Simulation summary

Na₂SrO₂ (space group Fdd2)
functional: r2SCANh
calculated Eg (direct): 3.52 eV
D_calc: 3.25 g/cc
energy relative to the most stable decomposition products: 131 meV per atom